| compound | space group | theory | result |
|---|---|---|---|
| Ge2SnTe3S | Cm | DFT (r2SCAN) | DOS near EF (about ±0.4 eV) 0.326 states/eV per atom; isotropic shear modulus μ (Hill approximation) 11.39 GPa; aggregate Young's modulus Y (VRH) 29.58 GPa; highest phonon frequency at q = 0 for the cell used in the calculation 240.9 cm-1; isotropic Poisson ratio (VRH) 0.298; longitudinal wave speed cL in a polycrystal 2.679 km s⁻¹ |
| aluminum telluride AlTe | C2/m, #12 | hybrid DFT (HSE06) | DOS near EF (about ±0.4 eV) 0.377 states/eV per atom |